Simulation summary

SCAN0 gives scheelite strontium tungstate (uniaxially strained by -0.8% along [110]) a computed VBM–CBM gap of 7.1 eV.

DFT-HSE06 predicts that wurtzite-derived beryllium silicon nitride (biaxial ε∥ = +1.6%, (001) plane) has a computed VBM–CBM gap of 6.6 eV.

optB86b-vdW predicts that MgAgSe2O6 (space group C2/m) (+2.4% uniaxial strain along [100], other dimensions held) has a computed VBM–CBM gap of 0.0 eV.

HISS predicts that Mg4STe2Se (space group #6) has a computed VBM–CBM gap of 2.8 eV.